First-principles data

* TiW2NbO8 [#35], (010)-oriented surface, film thickness 3.4 Å: GGA-PBEsol density of states within about 0.2 eV of the Fermi level 0.658 states/eV per atom
* Sc3ZrGe2C2 [#156], Hf_{Zr}, 1 out of 4: HSE density of states within about 0.4 eV of the Fermi level 0.209 states/eV per atom